First-principles data

crystal	space group	case	functional	remark	result
Al$_7$BN$_8$	Cm	Ru substitutional on Al (Ru$_{Al}$), ordered-alloy cell, site 4b, N coordination number 4, mean interatomic distance to these N atoms 1.90 Å	DD-RSH-CAM	-	ZPL (e⁻ capture at q = +1) 3.17 eV; structural relaxation energy after a defect of charge +1 captures an electron 0.97 eV; avg. phonon energy (e⁻ capture at q = +1) 83 meV; lower bound to the Huang-Rhys S factor for electron capture at a centre in charge state +1 11.7; classical barrier for electron capture by multiphonon emission at a center of charge +1 1.25 eV; PL peak position for radiative electron capture by the +1 charge state 2.20 eV
amorphous SiO2 with 4.1 OH per nm²	-	band of the Si-O stretch of O bonded to Hf and Si (mixed with the C-C stretch of CH3 bonded to C; the higher in wavenumber of 2 such; 2 modes per cell) at the reacting site after the step O-H* + (O)2Hf(NEtMe)2* → (O)3Hf(NEtMe)* + HNEtMe (earlier: Hf(NEtMe)4 binds at O-H and loses NEtMe as HNEtMe, then the grafted group loses NEtMe as HNEtMe to another O-H), 1.5 nm² cell	PBEsol	not checked against measurements; one small patch, and a learned potential made the glass; the product may have lower forms	surface-normal component of the infrared intensity per cell 250 km/mol
C6H5NH2 on clean Re(0001)	-	molecular adsorption, coverage 0.95 nm⁻²	vdW-DF2	-	length of the shortest adsorbate-to-surface N-Re bond 2.47 Å
rhodium (111) surface, bare before adsorption, with 8.0 × 10¹⁴ S atoms/cm² adsorbed	-	reaction H2S(g) → S(surface) + H2(g), surface unit cell of 0.75 nm²	rev-vdW-DF2//r2SCAN+rVV10	r2SCAN+rVV10 missed its lab check; r2SCAN+rVV10's magnetism here may be an artefact	average reaction energy from zero to this coverage -1.78 eV
NbAl3	I4/mmm	neutral Al vacancy, rich limits set by the pure elements or spontaneous vacancies, ignoring other compounds	optB86b-vdW on r2SCAN geometries	not checked against measurements	formation energy in the Nb-rich limit 1.62 eV; formation energy in the Al-rich limit 2.18 eV
a-GaZnO (Ga:Zn = 1:1)	-	Zn atom (bonded to 4 O; 3.99 Å from the defect) at interstitial H (charge -1; as H on metal; nearest metals Zn at 1.6 Å, Ga at 2.1 Å, Ga at 2.4 Å, Zn at 3.0 Å and Zn at 3.1 Å)	HSE06 on r2SCAN geometries	such values missed their lab check; a learned potential made the glass; usually not the lowest form at this charge	⁶⁷Zn quadrupole coupling C_Q (eQV_zz/h) -23.3 MHz
TiSi	Pnma	interstitial P, under 1 bar of P2, if no compound forms	r2SCAN+rVV10 on rescaled r2SCAN geometries	not checked against measurements	log10 of the phosphorus solubility (atoms per host atom) at 100 °C -31.4; log10 of the phosphorus solubility (atoms per host atom) at 400 °C -19.6; log10 of the phosphorus solubility (atoms per host atom) at 800 °C -14.1
lone Co adatom on the Au-alloyed Cu(100) surface, with Au in 25% of top-layer sites	-	-	r2SCAN+rVV10	not checked against measurements; the added element's arrangement is assumed	surface migration energy by the hopping mechanism, easiest direction 0.652 eV
interstitial O atom close to the interface of a-Al$_2$O$_3$ with bixbyite-type In$_2$O$_3$(001)	-	7.5 Å into the bixbyite In2O3 from interface 1, bonded to 1 In + 2 O at charge +2, bonded to 4 In at charge -2, Fermi level at the VBM of bixbyite In2O3, against O2 molecules	HSE06	one site in one model; the defect moves or rebonds away from this site; its depth differs with its charge; not checked against measurements	defect formation energy in charge state -1 4.62 eV; defect formation energy in charge state -2 6.59 eV
Sb_3 on β-Si$_3$N$_4$(10$\bar{1}$0) (4.5 NH$_2$ nm⁻² and 4.5 NH nm⁻²)	-	not reacted with the substrate	r2SCAN+rVV10	this method missed its lab check	energy difference between heaped or upright and flat-lying structures (former minus latter) -0.08 eV
amorphous indium gallium zinc oxide with an atomic ratio of In:Ga:Zn = 4:1:1	-	O atom (of a hydroxyl; neighbours Ga at 1.91 Å (which has 4 O), In at 2.28 Å (5 O), In at 2.61 Å (6 O); H at 0.970 Å; 0.97 Å from the defect) at interstitial H (charge -1; as a hydroxyl; nearest metals Ga at 2.4 Å, In at 2.7 Å, In at 2.7 Å, In at 2.9 Å and In at 3.1 Å)	HSE06 ΔSCF on r2SCAN geometries	a learned potential made the glass; metals trap two of the electrons, and in HSE06 such forms are almost never as stable as charge +1; includes a lasting rearrangement of the glass; without the cell's charged background, about 0.2 eV higher per unit of positive charge	O 1s core-level binding energy shift relative to the O average in the defect-free film 2.78 eV
adsorbed Ni monomer at a type-B step (triangular microfacet) on Pt(111)	-	-	r2SCAN+rVV10	this method missed its lab check on metal adatoms; the slab's magnetism may be an artefact	E$_{ads}$ at the step foot (vs. free atom, negative = bound) -4.723 eV
amorphous InGaZnO$_4$ generated with a cooling rate of 3 K/ps	-	In atom (bonded to 4 O; to 5 O without the defect; 2.40 Å from the defect) at an O vacancy holding one H (charge +1; as H on metal; the missing O was bonded to 2 In and 2 Zn; nearest metals Zn at 1.9 Å, In at 2.0 Å, Zn at 2.3 Å, In at 2.4 Å and Ga at 3.4 Å)	r²SCAN	not checked against measurements; a learned potential made the glass; without the cell's charged background, about 0.2 eV higher per unit of positive charge; with the core hole its sign may differ	initial-state ΔBE(In 1s) vs. the In mean in the defect-free film 0.59 eV; ΔE$_B$(In 1s, initial state) with respect to the same site in the defect-free cell 0.62 eV
Co(CH$_2$CHCH$_2$)(CO)$_3$* dissociation to Co(CH$_2$CHCH$_2$)(CO)$_2$* and CO* on the Si-terminated CoSi$_2$(111) surface at a precoverage of 6.1 Co nm⁻²	-	1.49 nm² surface supercell	rev-vdW-DF2	the barrier may be far too high, as the path may not begin at the reactant's lowest pose	stretched Co-C bond length in the TS geometry (bond breaking) 2.58 Å; magnitude of the TS imaginary frequency with the slab atoms held fixed 50 1/cm; transition-state net Bader charge of the adsorbate -0.72 e; ZPVE correction to the forward barrier height 0.00 eV
amorphous In-Zn oxide (In:Zn = 1:5)	-	O atom (bonded to 1 In and 3 Zn; 2.69 Å from the defect) at an O vacancy holding two H (charge 0; as two H on metals; the missing O was bonded to 2 In and 2 Zn; nearest metals Zn at 2.1 Å, Zn at 2.1 Å, In at 2.2 Å, In at 2.8 Å and Zn at 3.2 Å)	LAK on r2SCAN geometries	such values missed their lab check; a learned potential made the glass; the sign means little, as η is near 1	oxygen-17 quadrupolar coupling C_Q 1.39 MHz
free-standing ZnO (100) thin film of 6 cation layers (body-centred tetragonal, P42/mnm)	-	Miller indices referred to a 5.5 × 5.5 × 3.3 Å cell, 2×1 surface cell, 2 H$_2$O adsorbed per 36 Å² cell on each surface	PBEsol on r2SCAN+rVV10 geometries	not checked against measurements	ΔE vs. bulk WZ (P63mc) + free H$_2$O at 0 K 24.0 meV per cation; E$_{parent}$ − E$_{wurtzite}$, wurtzite being P63mc 61.9 meV per cation
transition state for the gas-phase protolysis reaction Nb(NH$_2$)$_2$Cl$_3$ + NH$_3$ → Nb(NH$_2$)$_3$Cl$_2$ + HCl	-	on the singlet surface	ωB97X-D3(BJ)	-	breaking Nb–Cl bond length 3.63 Å; Mayer bond order of the scissile niobium–chlorine bond 0.13; breaking H–N bond length 1.44 Å; Mayer bond order of the scissile hydrogen–nitrogen bond 0.28; incipient Nb–N bond distance 2.08 Å; MBO(Nb···N) for the bond being formed 0.86
Si2N2O	Cmc21	F on O's site next to P on Si's site, charge -1, spin 1/2, about C1 symmetry, nucleus: N with 2 Si at 1.66 to 1.67 Å and 1 P at 2.13 Å, 2.13 Å from the atom with the most spin	DD-PBE0 on HSE06 geometries	this charge is never the stable one	¹⁴N isotropic hyperfine coupling constant 63.2 MHz; axial part b of the ¹⁴N hyperfine interaction (A∥ = a$_{iso}$ + 2b) 5.50 MHz; ¹⁴N quadrupole coupling constant e²qQ/h -1.89 MHz; atomic spin population (Voronoi partitioning) 0.127 electrons
single Ca atom on suspended 1H-MoS$_2$ monolayer with three S-column vacancies surrounding a single ring	-	-	rev-vdW-DF2 on r2SCAN+rVV10 geometries	not checked against measurements	trans-sheet penetration energy barrier measured from the as-landed position 3.09 eV
Si(100)-(2×1) with Cl-saturated dimers (1 Cl on each dimer Si)	-	recoil ejection of Si from the surface, Si pushed directly away from the surface along its normal, 4 Si-Si bonds holding it, 3.15 Å beneath the uppermost atom, 1.18 nm² cell at 0 K	r²SCAN	-	mean d_Si-Si to the surface prior to the kick 2.36 Å
iridium monosilicide	Pnma	Ta substitutional on Si (Ta$_{Si}$), Δμ$_i$ ≤ 0 and vacancy E$_f$ ≥ 0 as the only bounds on the rich limits, no limits from other compounds	RPBE on r2SCAN geometries	not checked against measurements	Ta impurity formation energy in the Ir-rich limit, referenced to bulk Ta -0.21 eV; Ta impurity formation energy in the Si-rich limit, referenced to bulk Ta 1.12 eV
bare a-Al$_2$O$_3$ surface	-	Zn atom (bonded to 2 C, and to O and Al of the surface) of intact adsorbed ZnEt2, surface coverage 0.90 nm⁻²	r2SCAN on r2SCAN+rVV10 geometries	one small patch, and a learned potential made the glass; at best metastable, as a reacted form is lower; a bond of the surface opens	Bader charge on Zn in the ground state 0.97 e; Bader charge on Zn in the core-hole state, including the charge of the hole 1.51 e; increase in the adsorbate's Bader electron population with the core hole (an overestimate of the charge transfer) 0.18
wurtzite aluminium nitride	P6$_3$mc	O–Ti complex (O$_{N}$–Ti$_{Al}$), charge -1, spin 3/2, about C1 symmetry, nucleus: N with 4 Al at 1.85 to 1.91 Å, 3.51 Å from the atom with the most spin	HSE06	-	¹⁴N isotropic hyperfine coupling constant 14.4 MHz; axial part b of the ¹⁴N hyperfine interaction (A∥ = a$_{iso}$ + 2b) 1.05 MHz; ¹⁴N quadrupole coupling constant e²qQ/h -0.25 MHz; EFG asymmetry parameter η 0.38; atomic spin population (Voronoi partitioning) 0.084 electrons; s contribution to the site's PAW-sphere spin magnetisation 0.014 electrons
Cr at the Cu(111)/TaN(0001) coincidence interface with Ta-terminated WC-type TaN	-	area per solute 0.66 nm², supercell with 4:3 surface cells, rotation angle 30°, in-plane strains in TaN of -0.6% and -0.6%	r²SCAN	this method missed its lab check; an idealized interface, with no sites tried inside the TaN; the host has moments that may be an artifact; the conductor would break within itself first	solute-induced change in the work of separation per solute atom in the Rice-Wang model, solute on the Cu side after fracture (negative = embrittling) 0.03 eV; change in ideal work of separation per area, solute remaining on the Cu surface 0.01 J m-2
adsorbate-free hexagonal La$_2$O$_3$(0001)	-	F atom (in F4S; bonded to S, and to La of the surface; F-S 1.58 Å, F-surface La 3.00 Å) of reacted SF6 (split into F4S (on La) and 2 × F (on La)), surface coverage 0.83 nm⁻²	HSE06 ΔSCF on r2SCAN+rVV10 geometries	not checked against measurements; other products may be lower; a little less sure, as it converged slowly	F 1s core-electron binding energy shift (ΔCEBE) relative to F bound to S in an isolated SF$_6$ molecule -1.69 eV
missing nitrogen atom near the interface of Al$_{0.5}$Ga$_{0.5}$N coherently grown on GaN(0001)	-	4.2 Å deep in GaN from interface 1, the Ga-polar (0001) face of GaN in contact with Al$_{0.5}$Ga$_{0.5}$N, 4-fold Ga coordinated	HSE06	one site in one model	total spin magnetization in charge state +2 1 Bohr magnetons; minimum Ga–Ga distance across the vacancy (q = +2) 3.51 Å; peak single-atom spin from Hirshfeld population analysis, on Ga, in the +2 charge state 0.15 Bohr magnetons
elementary step CH$_3$CHO* → CH$_3$CO* + H* on the Al/Cu-terminated η2-CuAl(001) surface, with cell axes ordered b < c < a	-	-	RPBE//rev-vdW-DF2	-	barrier height from the adsorbed reactant to the transition state 0.70 eV; E$_a$,app (from the gas-phase reactant) -0.52 eV
rutile-structured TiO$_2$ with Ti-site co-substitution of 2 In and 1 W per 16-f.u. supercell	-	lowest-energy arrangement identified, zero stress, space group P1, ideal rutile cell setting with a ≤ b	PBEsol	the same calculation in r2SCAN+rVV10 missed its lab check; the rutile cell can't hold a distortion that may lower it; the cell is polar, so this may be a frozen ferroelectric's response; undoped rutile TiO2 comes out much too soft	soft-mode frequency (E ∥ a) 76 1/cm; frequency of the soft mode polarized along b 76 1/cm; soft phonon frequency for polarization along c 61 1/cm; ratio of the soft-mode dielectric strength to the ionic permittivity along a 0.18; proportion of the ionic dielectric response along b arising from the soft phonon 0.15; relative contribution of the soft mode to the lattice dielectric constant along c 0.18
Si$_2$H$_6$(ads) → SiH$_3$SiH$_2$(ads) + H(ads) on NbSi$_2$(10$\bar{1}$2) (Si termination, Cl precoverage 9.1 nm⁻²)	-	1.53 nm² surface supercell	rev-vdW-DF2	this method missed its lab check on clean surfaces' barriers; the surface itself rearranges; the layer rearranges into a lower form than its reference; an adsorbed state may be short-lived; it may split as it lands; the layer has a lower arrangement that the search missed; counts from the reactant's rearranged layer; the top may be too high, as its layer is in a higher form than the reactant's; the search may have missed a lower arrangement of the layer; may include a further rebuilding of the surface; the barrier may be far too high, as the top wasn't joined to the reactant; getting through the layer probably has a higher barrier; no saddle, as the path falls straight to the products	maximum energy along the proposed reaction path, relative to the adsorbed reactant 0.92 eV
amorphous In-Ga-Zn oxide (In:Ga:Zn = 2:1:2)	-	Zn atom (bonded to 4 O; 3.12 Å from the defect) at an O vacancy (charge +2; the missing O was bonded to 2 In and 1 Ga; nearest metals Ga at 2.0 Å, In at 2.4 Å, In at 2.4 Å, Zn at 3.1 Å and Ga at 3.3 Å)	r²SCAN	not checked against measurements; a learned potential made the glass; without the cell's charged background, about 0.2 eV higher per unit of positive charge; with the core hole its sign may differ	initial-state ΔBE(Zn 1s) vs. the Zn mean in the defect-free film 0.19 eV; ΔE$_B$(Zn 1s, initial state) with respect to the same site in the defect-free cell 0.33 eV
monoclinic hafnium(IV) oxide	P2$_1$/c	Y–H complex (Y$_{Hf}$–H$_{i}$), charge +1, spin 1/2, about C1 symmetry, nucleus: O with 3 Hf at 2.06 to 2.16 Å, 2.64 Å from the atom with the most spin	r2SCAN on HSE06 geometries	in a test radical the isotropic part was over 25% off the all-electron value	isotropic part of the ¹⁷O hyperfine tensor -19.4 MHz; anisotropic part b of the ¹⁷O hyperfine interaction (A∥ = a$_{iso}$ + 2b) -18.1 MHz
free-standing (101)-oriented anatase TiO$_2$ film (I41/amd, 6 cation layers thick)	-	(2×1) slab cell, clean, 1 Mg-for-Ti substitution and 1 V_O per 39 Å² surface unit cell, dopants at the slab centre	r2SCAN+rVV10	not checked against measurements	solution energy (taking up rock-salt MgO and giving off rutile TiO2) 1.607 eV per Mg; vacuum-level step change abs(ΔE$_{vac}$(doped) − ΔE$_{vac}$(undoped)) 0.06 eV